DFT results

## zinc-blende CdTe, Ag–As complex (Ag_Cd–As_Te)
HSE06 results
remark: the host may rearrange around As_Te(+1)
association energy (Ag_Cd× + As_Te• + h⁺ -> (Ag_Cd–As_Te)••, energy released on pairing): 0.89 eV

## CaAg2O4 (I41/a), Ca on Ag's site
HSE06 results
acceptor ionization energy (1−/0): 1.07 eV
trap depth E_c − E_t (1−/0): 1.41 eV